Simulation summary

At the DFT-r2SCAN level, Zr3GeO8 (I-42m) shows a calculated min. direct gap of 4.77 eV.
At the r2SCAN+rVV10 level, rhombohedral SnPbCa2TeSe3 (R3m) shows a calculated min. direct gap of 1.34 eV.
According to DFT-r2SCAN, hexagonal MoScN2 (P6_3mc) has a calculated min. direct gap of 0.94 eV.
At the r2SCAN+rVV10 level, monoclinic Zn2Y2Se5 (Cm) shows a calculated min. direct gap of 2.08 eV.
According to r2SCAN0, parawollastonite (CaSiO3) (P2_1/c) has a calculated min. direct gap of 7.88 eV, a D_calc of 2.95 g/cc and an energy above the convex hull of competing phases of -29 meV/atom. Experimentally, it has a density of 2.9 g/cm³ (wollastonite 2M, X-ray density).
At the r2SCANh level, trigonal CoZn3O4 (P3m1) shows a calculated min. direct gap of 1.40 eV, a D_calc of 5.64 g/cc and an energy above the convex hull of competing phases of 4 meV/atom.
According to r2SCAN+rVV10, monoclinic SnTl4S4 (C2/m) has a calculated min. direct gap of 0.88 eV. Experimentally, SnTl4S4 (P21/c) has a band gap of 1.31 eV.
According to r2SCAN+U+rVV10, monoclinic SnCoBi2O6 (P2_1/c) has a calculated min. direct gap of 2.84 eV.
According to r2SCAN+rVV10, tetragonal InCsPo2 (I4/mcm) has a calculated min. direct gap of 1.53 eV.
According to DFT-HSE06, chalcopyrite InLiSe2 has a calculated min. direct gap of 2.59 eV, a D_calc of 4.41 g/cc and an energy above the convex hull of competing phases of -83 meV/atom. As measured, InLiSe2 (Pna21) has a band gap of 2.85 eV. As measured, InLiSe2 (orthorhombic, Pna21) has a density of 4.47 g/cm³.
At the DFT-HSE06 level, rhombohedral MnCa2BaPHF4 (R3m) shows a calculated min. direct gap of 2.05 eV.
At the DFT-HSE06 level, Re3HSe4 (Cmcm) shows a calculated min. direct gap of 2.03 eV and a calculated band gap with SOC of 1.55 eV.